First-principles data

compound; symmetry; system; functional; result
Ru₅Rh; Cm; isolated Ga impurity; r2SCAN; "ΔH_sol(Ga) -0.40 eV; dissolution energy of gallium at saturation 1.03 eV; change in supercell volume due to one Ga atom 0.9 Å3"
PtGe₆₄; R3̄m; isolated Ga impurity; r2SCAN; "ΔH_sol(Ga) -0.28 eV; dissolution energy of gallium at saturation 0.15 eV; change in supercell volume due to one Ga atom 0.2 Å3"
Fe2Si3; P-3m1; dilute Ga solute; r2SCAN; "ΔH_sol(Ga) 0.33 eV; dissolution energy of gallium at saturation 0.39 eV; change in supercell volume due to one Ga atom 4.2 Å3; ΔH_sol(saturation) − ΔH_sol(elemental reference) 0.05 eV"
Ir₂Si; Pnma; isolated Ga impurity; r2SCAN; "ΔH_sol(Ga) -0.95 eV; dissolution energy of gallium at saturation -0.09 eV; change in supercell volume due to one Ga atom 1.6 Å3"